DFT results

An In atom (bonded to 5 O at 2.13 to 2.16 Å) in amorphous multicomponent oxide with In, Ga and Zn cations in a mole ratio of 2:1:2 (non-defective cell, melt-quench realization 6) was studied in r²SCAN with semicore states (remark: such values missed their lab check, which had only other elements; a learned potential made the glass), where its ¹¹⁵In quadrupole coupling C_Q (eQV_zz/h) equals -200 MHz.
Within r²SCAN with semicore states, an In atom (bonded to 5 O at 2.08 to 2.20 Å) in a-InZnO (In:Zn = 5:1) (non-defective cell, melt-quench realization 6) (remark: such values missed their lab check, which had only other elements; a learned potential made the glass) is found to have a ¹¹⁵In quadrupole coupling C_Q (eQV_zz/h) of 245 MHz.
Within HSE06 on r²SCAN geometries, an In atom (bonded to 6 O; 3.49 Å from the defect) at interstitial H (charge -1; as a hydroxyl; nearest metals Ga at 2.3 Å, In at 2.4 Å, In at 2.5 Å, In at 2.7 Å and In at 2.8 Å) in a-InGaO (In:Ga = 2:1) (remark: such values missed their lab check, which had only other elements; a learned potential made the glass; it may ionize in a larger cell; metals trap two of the electrons, and in HSE06 such forms are almost never as stable as charge +1) is found to have a ¹¹⁵In quadrupole coupling C_Q (eQV_zz/h) of -215 MHz.
An In atom (bonded to 5 O; to 6 O without the defect; 2.11 Å from the defect) at an O vacancy (charge 0; the missing O was bonded to 2 In, 1 Ga and 1 Zn; nearest metals Zn at 1.7 Å, In at 2.1 Å, In at 2.1 Å, Ga at 2.5 Å and In at 3.3 Å) in amorphous multicomponent oxide with In, Ga and Zn cations in a mole ratio of 1:2:1 was studied in r2SCAN meta-GGA (remark: such values missed their lab check, which had only other elements; a learned potential made the glass), where its ¹¹⁵In quadrupole coupling C_Q (eQV_zz/h) equals 202 MHz and its electric-field-gradient (EFG) asymmetry η equals 0.77.